Compound, Symmetry, Functional, Result
AlSc2Zn, Fm-3m, GGA-PBEsol, electronic DOS in a window of about ±0.2 eV centered on the Fermi energy 0.628 states/eV per atom; average electron speed at the Fermi level 3.380 10⁵ m/s; unscreened plasma energy averaged over polarisation directions 3.361 eV; ⟨ρλ⟩ (orientational average) 16.59 10⁻¹⁶ Ω m²
ScRhNi2, P4/mmm, PBEsol+SOC, electronic DOS in a window of about ±0.2 eV centered on the Fermi energy 1.096 states/eV per atom; max. atomic spin moment m_s 0.342 μ_B; maximum magnitude of the site-projected orbital moment 0.027 μ_B